ZrSn2F8 (C2/m) by DFT-HSE06 -> calculated 1L band gap 5.66 eV
TaHS2 (R3m) by DFT-HSE06 -> calculated 1L band gap 3.30 eV
gadolinium iodide (GdI3) (R-3) by DFT-HSE06 -> calculated 1L band gap 3.91 eV
VTeSe4 (C2/m) by r2SCAN+rVV10 -> calculated 1L band gap 0.00 eV
C9H16DyNaO9 (P-1) by r2SCAN+rVV10 (remark: 4f levels left out) -> calculated 1L band gap 5.21 eV, calculated minimum direct band gap of the monolayer 5.24 eV
Mn3GeS7 (P1) by DFT-HSE06 -> calculated 1L band gap 1.30 eV
In2S3 (Cm) by r2SCAN+rVV10 -> calculated 1L band gap 1.77 eV, calculated minimum direct band gap of the monolayer 2.00 eV
PdPS (Pbcn) by DFT-HSE06 -> calculated 1L band gap 2.17 eV
nickel trifluoride (NiF3) (C2/m) by DFT-HSE06 -> calculated 1L band gap 3.21 eV
HgB2C8N8 (P-3m1) by DFT-HSE06 -> calculated 1L band gap 6.44 eV
AlPSe (C2/m) by r2SCAN+rVV10 -> calculated 1L band gap 1.11 eV
PbAl(OH)2F3 (P-1) by DFT-HSE06 -> calculated 1L band gap 6.00 eV
Nb3SeICl6 (P3m1) by r2SCAN+rVV10 -> calculated 1L band gap 1.02 eV
C10H8Hg2N6S4 (C2/c) by r2SCAN+rVV10 -> calculated 1L band gap 3.29 eV, calculated minimum direct band gap of the monolayer 3.33 eV, calculated monolayer band gap with spin-orbit coupling 3.29 eV
germanium arsenide (GeAs) (R-3m) by r2SCAN+rVV10 -> calculated 1L band gap 1.51 eV, calculated minimum direct band gap of the monolayer 2.08 eV
C7H7BF3KO (Pca2_1) by DFT-HSE06 -> calculated 1L band gap 5.00 eV
potassium bicarbonate (KHCO3) (P2_1/c) by DFT-HSE06 -> calculated 1L band gap 6.17 eV
Bi3PoCl7 (P3m1) by r2SCAN+rVV10 -> calculated 1L band gap 2.65 eV, calculated minimum direct band gap of the monolayer 2.89 eV
InI2Br (P1) by DFT-HSE06 -> calculated 1L band gap 2.77 eV
C13H7CdNO5 (P-1) by DFT-HSE06 -> calculated 1L band gap 4.24 eV
TaSe2 (R3m) by DFT-HSE06 -> calculated 1L band gap 0.66 eV
Ba6Pd2Ge (Fmmm) by r2SCAN+rVV10 -> calculated 1L band gap 0.00 eV
CmH2Br (R-3m) by DFT-HSE06 -> calculated 1L band gap 2.66 eV
gallium germanium telluride (GaGeTe) (R-3m) by DFT-HSE06 -> calculated 1L band gap 1.66 eV
MnSn2F6 (P-3m1) by DFT-HSE06 -> calculated 1L band gap 4.43 eV
TlBiSnS3 (P21/m) by DFT-HSE06 -> calculated 1L band gap 1.77 eV
Cu2HfTe3 (P2_1/m) by DFT-HSE06 -> calculated 1L band gap 0.57 eV
HfZrSeS5 (Pm) by DFT-HSE06 -> calculated 1L band gap 1.82 eV
Cr2Te2Se (R-3m) by DFT-HSE06 -> calculated 1L band gap 0.93 eV
Be2(AsO4)(OH)·2H2O (P21/c) by DFT-HSE06 -> calculated 1L band gap 6.43 eV
SrSn2O3 (Pcca) by DFT-HSE06 -> calculated 1L band gap 3.41 eV
LiInP2Se6 (C2) by DFT-HSE06 -> calculated 1L band gap 2.30 eV